compound & case & functional & remark & E$_{TS}$ − E$_{IS}$, with the reactants adsorbed separately as the initial state [eV] \\
\hline
step in which adsorbed CH$_{2}$C(O)O and adsorbed O react to give adsorbed CHC(O)O and adsorbed OH on Ir(100) & - & rev-vdW-DF2 & this method missed its lab check & 1.17 \\
the reaction ZrCp2Cl2* + H* → ZrCpCl2* + CpH* on Al-terminated D023-ZrAl3(110) & - & RPBE//rev-vdW-DF2 & a lower path, on which other bonds change too, may exist; only an estimate, as no saddle converged & 2.12 \\
the reaction RhCl(PF3)2* + Al* → Rh(PF3)2* + AlCl* on Rh(100) & - & r2SCAN+rVV10//rev-vdW-DF2 & the same calculation in rev-vdW-DF2 missed its lab check; a bond is so stretched that an adsorbate may be little more than its pieces; the barrier may be far too high, as the path may not begin at the reactant's lowest pose & 0.63 \\
reaction Mo(CH2CHCH2)Cp(CO)2* + O* → Mo(cyclo[CCHCHCHCH])(CH2CHCH2)(CO)2* + OH* on Mo(111) & - & RPBE//rev-vdW-DF2 & - & 0.67 \\
reaction step from Al(CH$_{3}$)$_{2}$* and CoCl$_{2}$* to Al(CH$_{3}$)$_{2}$Cl* and CoCl* on the Co(0001) facet & - & optB88-vdW//rev-vdW-DF2 & the same calculation in rev-vdW-DF2 missed its lab check; the path may rise further; only an estimate, as no saddle converged; a reactant or product has no intact minimum; further bonds break past the saddle & 0.24 \\
reaction Ru(Me-amd)2(CO)2* + O* → Ru(Me-amd)2(CO)* + CO2* on Ru(10-15) precovered with 5.9 O per nm² & 1.69 nm² cell, Me-amd: N,N'-dimethylacetamidinate & r2SCAN+rVV10//rev-vdW-DF2 & the same calculation in rev-vdW-DF2 missed its lab check on clean surfaces' barriers; the layer rearranges into a higher form than its reference, and a lower one may exist; the search may have missed a lower arrangement of the layer; the barrier may be too low, as DFT didn't follow the whole path; DFT didn't follow the whole path & 1.70 \\
step in which adsorbed CHCHCHCHCO and adsorbed O react to give adsorbed CCHCHCHCO and adsorbed OH on Pt(111) & - & r2SCAN+rVV10//rev-vdW-DF2 & the same calculation in rev-vdW-DF2 missed its lab check & 1.59 \\
the reaction Ni(EtCp)2* + H* → Ni(EtCp)* + EtCpH* on Ni/Si-terminated NiSi(010) (axes b < a < c) & EtCpH: 1-ethylcyclopentadiene & rev-vdW-DF2 & this method missed its lab check; the path may rise further; only an estimate, as no saddle converged & 1.44 \\